{"compound": "reaction Rh(C2H4)2(acac)* → Rh(C2H4)2* + acac* on Rh(211) precovered with 5.6 Al per nm²", "system": "1.78 nm² cell, acac: acetylacetonate", "method": "harmonic transition-state theory on r2SCAN+rVV10//rev-vdW-DF2", "remark": "the same calculation in rev-vdW-DF2 missed its lab check on clean surfaces' barriers; it may split as it lands; the slab's lower magnetic state isn't used; may be too fast, as any rise to the separated fragments isn't counted", "log10 of the forward rate constant in s⁻¹ at 200 °C": 10.8, "log10 of the forward rate constant in s⁻¹ at 300 °C": 11.0, "log10 of the forward rate constant in s⁻¹ at 400 °C": 11.2}
{"compound": "surface reaction Ir(acac)(CO)₂* -> Ir(acac)(CO)* + CO* on the (111) surface of Ir precovered with 3.7 NH per nm²", "system": "1.61 nm² cell, acac: acetylacetonate", "method": "harmonic transition-state theory on r2SCAN+rVV10//rev-vdW-DF2", "remark": "the same calculation in rev-vdW-DF2 missed its lab check on clean surfaces' barriers; the layer has a lower arrangement that the search missed; the search may have missed a lower arrangement of the layer; may be too fast, as any rise to the separated fragments isn't counted", "log10 of the forward rate constant in s⁻¹ at 200 °C": 5.2, "log10 of the forward rate constant in s⁻¹ at 300 °C": 6.6, "log10 of the forward rate constant in s⁻¹ at 400 °C": 7.6, "log10 of the reactive sticking coefficient at 300 °C, neglecting site blocking by the layer": 0.0}